crystal  symmetry  system  method  lattice thermal conductivity (a) [W/(m K)]  lattice thermal conductivity (b) [W/(m K)]  lattice thermal conductivity (c) [W/(m K)]
Sr4RhTaO8  Cmmm  at 300 K  r2SCAN meta-GGA  3.4  2.5  3.3